Calculated properties

Crystal  Space group  System  Method  Remark  Result
Y2Ni2AlGa3  Cm  -  DFT-HSE06  -  calculated E_gap 0.0 eV
WCuAl  P3112  -  HISS  -  electronic density of states near the Fermi level (within about 0.2 eV) 0.296 states/eV per atom
In3AlN3P  Cm  (010) face, slab thickness = 10.7 Å  DFT-PBEsol  -  surface energy γ 1.1 J/m²
In7AlSb8  Amm2  neutral interstitial indium, 32-atom cell, chemical potentials of the pure elements  r2SCAN+rVV10  doubtful  formation enthalpy 2.0 eV
CoNiCu2  R-3m  -  DFT-HSE06  doubtful: the cells may be in different spin or electronic states, so their differences needn't come from the stated change  electronic density of states near the Fermi level (within about 0.2 eV) 0.209 states/eV per atom; spin polarization near EF -2.78 %; largest atomic spin magnetic moment 2.077 μB
Cu3Nb2O8  P-1  -  DFT-PBEsol  not the ground state  mean atomic volume 11 Å³ per atom
CaMg14Zr  P4/mmm  neutral magnesium vacancy (site 2 of 5), 32-atom host supercell  DFT-HSE06  -  electronic density of states near the Fermi level (within about 0.4 eV) 0.499 states/eV per atom
dicalcium cuprate (Ca2CuO3)  Immm  tellurium-on-calcium substitution, 1 of 10 replaced  BEEF-vdW  -  electronic density of states near the Fermi level (within about 0.4 eV) 0.227 states/eV per atom
Rh2PtIn  I4/mmm  (100) surface, 4.0 Å film  DFT-r2SCAN  -  electron work function 4.8 eV
ScPdGa  Pnma  (001) face, slab thickness = 15.0 Å  DFT (LDA)  -  electronic density of states near the Fermi level (within about 0.2 eV) 0.773 states/eV per atom
CuZnCr4S8  I-4m2  neutral chromium vacancy, 28-atom cell, chemical potentials of the pure elements  SevenNet-l3i5 (machine-learned potential)  -  formation enthalpy 3.9 eV
TiNb2Zn6  P6/mmm  -  PET-OMat-S (machine-learned potential)  -  compression modulus 118 GPa